DFT results

TaCo2Al5 (100) (I4/mmm), 3.9 Å thick / PBEsol / magnetization M: 0.15 μB per atom